First-principles data

At the r2SCAN+SOC level, Ir2PdSi2 (iridium palladium silicide) (space group No. 127) shows a density of states within about 0.2 eV of the Fermi level of 0.327 states/eV per atom.
At the N12 level, a (010) slab of Hg2ZnTe3 (mercury zinc telluride) (space group No. 9) (t_film = 20.3 Å) (remark: doubtful: it includes the strain energy of another functional's geometry) shows a surface energy of 0.14 J/m².
At the SOGGA level, Ga6AsP4Sb (space group P1) (remark: doubtful: it includes the strain energy of another functional's geometry) shows an energy of mixing from Ga6P5Sb and Ga6As5Sb in the Cm structure of -0.694 meV/atom.
At the WC level, intermetallic YTiCu2Pd4 (space group No. 25) shows a density of states within about 0.4 eV of the Fermi level of 0.566 states/eV per atom.
According to DFT (PBEsol), the (110) surface of MnP-type ZrTe (space group Pnma) (5.0 Å film) has a surface energy of 1.12 J/m².
According to hybrid DFT (HSE06), Nb2MoCrN4 (space group C2/m) has a density of states within about 0.4 eV of the Fermi level of 0.129 states/eV per atom and a largest spin moment on one atom of 2.535 μB.
According to DFT (r2SCAN), the (110) surface of TiRuRhZn (space group P4mm) (8.6 Å film) has a density of states within about 0.2 eV of the Fermi level of 0.576 states/eV per atom.
At the DFT (r2SCAN) level, a (100) slab of intermetallic Nb3Ru (space group No. 71) (t_film = 9.6 Å) shows a surface energy of 2.86 J/m².
According to hybrid DFT (HSE06), MgLaCuGa2 (space group I-4m2) has a density of states within about 0.2 eV of the Fermi level of 0.361 states/eV per atom.
According to hybrid DFT (HSE06), Sc incorporated on the Nb sublattice in intermetallic Ta2NbMo5 (space group No. 139) (1/4 substitution) has a density of states within about 0.4 eV of the Fermi level of 0.553 states/eV per atom.
At the vdW-DF-cx level, an atomically thin sheet of FeWO4Cl (space group No. 129) (layer count 2) (remark: not the ground state) shows an electron affinity of 6.62 eV.
According to DFT (r2SCAN), double perovskite La2CoPtO6 has a bulk modulus of 171 GPa.
According to hybrid DFT (HSE06), a (001) slab of Pb2CdTe3 (lead cadmium telluride) (space group No. 71) (t_film = 13.2 Å) has an electron affinity of 3.76 eV.
According to DFT (PBEsol), intermetallic Ta3WCo8 (space group No. 156) has a density of states within about 0.4 eV of the Fermi level of 1.450 states/eV per atom.
At the HSEsol level, a (110) slab of Mg2TaN3 (magnesium tantalum nitride) (space group No. 15) (t_film = 5.0 Å) shows an electron affinity of 2.22 eV.
At the DFT (PBEsol) level, a neutral Fe-on-Zr antisite in C15 ZrFe2 (space group No. 227) (periodic cell with 24 atoms) shows a density of states within about 0.4 eV of the Fermi level of 0.983 states/eV per atom, a spin polarisation near the Fermi level of -19.66 %, a net spin moment of the cell of 27.65 μB and a largest spin moment on one atom of 2.733 μB.
At the rev-vdW-DF2 level, Cd incorporated on the Au sublattice in intermetallic Pd2AuGa2 (space group No. 127) (1/6 substitution) (remark: doubtful: it includes the strain energy of another functional's geometry) shows a substitution energy of -0.12 eV.
At the PET-MAD-S 1.6 (machine-learned potential) level, ordered Mg0.5Cd0.5Sn4Te5 (space group No. 83) shows a transverse speed of sound in a polycrystal of 1.823 km/s and an elastic Debye temperature of 191.4 K.
At the DFT (PBEsol) level, Hf5ZrAlAs2 (space group Amm2) shows a volume of 19.2 Å³ per atom.
According to r2SCAN+D3(BJ), Sb3As5Se12 (space group No. 6) (remark: doubtful) has a hole mass (harmonic mean over directions) of 0.703 m_e.
According to DFT (r2SCAN), the neutral Ca vacancy in Ca2Mg5As3N2 (space group No. 139) (periodic cell with 24 atoms) has a density of states within about 0.4 eV of the Fermi level of 0.571 states/eV per atom.
According to DFT (PBEsol), intermetallic Yb2GdIn3 (space group No. 164) (remark: doubtful: the cell and its end members may not have kept one structure) has an energy of mixing from YbIn and GdIn in the Pm-3m structure of 4.041 meV/atom.
At the HSE06+D3(BJ) level, a neutral Sn-on-Ge antisite (next to 6 Se) in ordered Sn0.5Ge0.5S0.75Se1.25 (space group No. 156) (periodic cell with 36 atoms) shows a calculated widest gap near the Fermi level of 0.481 eV and a calculated gap between filled and empty levels of 0.481 eV.
According to DFT (PBEsol), a (11-20) slab of intermetallic Pd2Ni2AgIn5 (space group No. 156) (t_film = 8.8 Å) has a surface energy of 1.07 J/m².
At the hybrid DFT (HSE06) level, a (100) slab of YRu2GeSi (space group No. 107) (t_film = 4.2 Å) shows a work function of 4.38 eV.
According to DFT (r2SCAN), a substitutional Ag impurity in Ge (1/32 substitution) has a lattice constant a of 5.690 Å, a mean distance from the doped site to its 4 nearest neighbours of 2.494 Å and a change in volume per atom of 0.784 %.
At the TASK level, a neutral H interstitial in CsGeO6I (space group P312) (27-atom cell) shows a net spin moment of the cell of 1 μB and a largest spin moment on one atom of 0.178 μB.
At the hybrid DFT (HSE06) level, Ru incorporated on the vanadium sublattice in rutile VO2 (12.5% Ru-doped) (remark: doubtful) shows a net spin moment of the cell of 5 μB and a largest spin moment on one atom of 1.450 μB.
At the MACE-MPA-0 (machine-learned potential) level, intermetallic Pt4NiAg (space group No. 123) shows a formation energy of -0.03 eV per atom.
According to r2SCAN+rVV10, WRuNiSi3 (tungsten ruthenium nickel silicide) (space group No. 160) (remark: doubtful: it includes the strain energy of another functional's geometry) has a formation energy of -0.16 eV per atom.
According to hybrid DFT (HSE06), ordered Mg0.5Hg0.5Te (space group No. 15) has a formation energy of -0.58 eV per atom.
According to DFT (r2SCAN), Al incorporated on the vanadium sublattice in MoVTe4 (molybdenum vanadium telluride) (space group No. 164) (1/6 substitution) (remark: doubtful: the moment doesn't fit the electron count, so bands are partly filled on this k-mesh) has a net spin moment of the cell of 5.875 μB and a largest spin moment on one atom of 1.556 μB.